DFT results

formula, system, method, remark, result
clean anatase TiO2(101) surface, "ordered monolayer of the carboxylic acid C13H26O2 (R-COOH → RCOO* + H*, R = dodecyl, H* on a surface anion), coverage 5.17 molecules nm⁻², 2 per surface cell", r2SCAN+rVV10 on rev-vdW-DF2 geometries, not checked against measurements, "average reaction energy per adsorbate (uncoated surface and gas as reference, negative = favourable) -2.24 eV"
bare Mo(110), "ordered monolayer of the phosphonic acid C6H7O3P (R-PO(OH)2 → RPO3H* + ½ H2, R = phenyl), 4.09 molecules per nm², 2 per cell", optB88-vdW on rev-vdW-DF2 geometries, not checked against measurements, "average reaction energy per adsorbate (uncoated surface and gas as reference, negative = favourable) -3.30 eV"
bare Cu(111), "ordered monolayer of the thiol C12H23F3S (R-SH → RS* + ½ H2, R = 12,12,12-trifluorododecyl), 3.04 molecules per nm², 1 per cell", r2SCAN+rVV10 on rev-vdW-DF2 geometries, not checked against measurements; without the metal adatoms that real thiolates bind, "average reaction energy per adsorbate (uncoated surface and gas as reference, negative = favourable) -2.44 eV"
clean monoclinic HfO2(001), "ordered monolayer of the phosphonic acid C11H25O4P (R-PO(OH)2 → RPO3H* + H*, R = 11-hydroxyundecyl, H* on a surface anion), coverage 3.79 molecules nm⁻², 1 per surface cell", BEEF-vdW on rev-vdW-DF2 geometries, not checked against measurements; includes a rearrangement of the surface, "average reaction energy per adsorbate (uncoated surface and gas as reference, negative = favourable) -3.33 eV"
clean Ru(0001), "ordered monolayer of the amine C4H11N (R-NH2 → RNH2*, R = butyl), coverage 5.29 molecules nm⁻², 1 per surface cell", optB88-vdW on rev-vdW-DF2 geometries, not checked against measurements, "average reaction energy per adsorbate (uncoated surface and gas as reference, negative = favourable) -1.39 eV"
"α-Al2O3 (surface orientation (0001), no adsorbates)", "ordered monolayer of the carboxylic acid C12H22O2 (R-COOH → RCOO* + H*, R = undec-10-enyl, H* on a surface anion), coverage 3.41 molecules nm⁻², 2 per surface cell", BEEF-vdW on rev-vdW-DF2 geometries, not checked against measurements, "average reaction energy per adsorbate (uncoated surface and gas as reference, negative = favourable) -2.87 eV"
clean Co(0001), "ordered monolayer of the phosphonic acid C4H11O3P (R-PO(OH)2 → RPO3* + H2, R = butyl), coverage 4.76 molecules nm⁻², 1 per surface cell", BEEF-vdW on rev-vdW-DF2 geometries, not checked against measurements, "average reaction energy per adsorbate (uncoated surface and gas as reference, negative = favourable) -1.14 eV; work function of the bare surface 5.14 eV"